First-principles data

HISS gives the Ti-Nb-Mo compound TiNb2Mo6 [P-1] a computed band gap of 0.00 eV.
LDA predicts that the Sc-Zn-Sn compound Sc2Zn2Sn [P4/mbm] (remark: doubtful) has a density of states within about 0.2 eV of the Fermi level of 0.508 states/eV per atom.
HSEsol predicts that PtCoFe2La2B4 [C222] (remark: doubtful: the average over energy may be far from the value at the Fermi level itself, and can even change the other way) has a density of states within about 0.4 eV of the Fermi level of 0.253 states/eV per atom.
HSE06 gives a lead-on-indium substitution (PbIn) (site 3 of 4) in Al3In4As2Sb5 [Cm] (on 1 of 12 sublattice sites) (remark: doubtful) a net spin moment of the cell of 0.500 μB and a largest spin moment on one atom of 0.057 μB.
PBEsol gives the manganese gold nitride Mn2AuN [R-3m] a net magnetic moment of 1.13 μB/atom.
LDA gives the (001) surface of Pt4Cu5Ge [P-1] (11.5 Å film) (remark: doubtful: the average over energy may be far from the value at the Fermi level itself, and can even change the other way) a density of states within about 0.2 eV of the Fermi level of 0.344 states/eV per atom.
PBEsol predicts that CoTiGeSi [Pmn2_1] has a computed band gap of 0.00 eV.
r2SCAN predicts that a neutral selenium-on-sulfur antisite defect (SeS) (3-fold site) in Pb3Mg3S4Se2 [C2] (36-site supercell) (remark: doubtful: a label or description may not fit the structure that was computed) has a mean outward shift of the defect site's first shell of neighbours of 0.150 Å.